Within DFT (PBEsol), MnFeNi2(110) (space group Pmmm, No. 47) (8.1 Å film) (remark: not the ground state) is found to have a mean distance to the nearest neighbour of 2.414 Å, a distance between the film's outermost nuclei of 6.561 Å and a shortest distance between two atoms of 2.389 Å. Within DFT (PBEsol), the (110) surface of Fe2CoNi (space group P4/mmm) (6.1 Å film) is found to have a mean distance to the nearest neighbour of 2.376 Å, a distance between the film's outermost nuclei of 4.123 Å and a shortest distance between two atoms of 2.322 Å. A sheet of SnCuO2 (space group P4mm) (3 layers) was studied in PBE+D3(BJ), where its mean distance to the nearest neighbour equals 2.028 Å, its height between the outermost atoms equals 9.984 Å and its mean spacing of the layers equals 4.226 Å. Within PBE+D3(BJ), a two-dimensional crystal of Hg3B2O6 (space group R-3c, No. 167) (1 layer) is found to have a mean distance to the nearest neighbour of 1.554 Å, a height between the outermost atoms of 0.011 Å and a lattice constant a of 9.217 Å. GaAlSb2(010) (space group Cm, No. 8) (11.2 Å film) was studied in DFT (PBE), where its mean distance to the nearest neighbour equals 2.768 Å, its distance between the film's outermost nuclei equals 9.281 Å and its shortest distance between two atoms equals 2.681 Å. Within PBE+D3(BJ), a sheet of Sb2SeTe2 (space group R3m) (2 layers) is found to have a mean distance to the nearest neighbour of 2.951 Å, a height between the outermost atoms of 17.04 Å and a mean spacing of the layers of 9.787 Å. The (11-20) surface of AgInTe2 (space group R3m) (6.9 Å film) was studied in DFT (PBEsol), where its mean distance to the nearest neighbour equals 2.725 Å, its distance between the film's outermost nuclei equals 5.294 Å and its shortest distance between two atoms equals 2.687 Å. Within r2SCAN+D3(BJ), a sheet of SnPt2S6 (space group C2/m) (1 layer) is found to have a mean distance to the nearest neighbour of 2.404 Å, a height between the outermost atoms of 2.822 Å, a lattice constant a of 3.571 Å and a lattice constant b of 18.46 Å.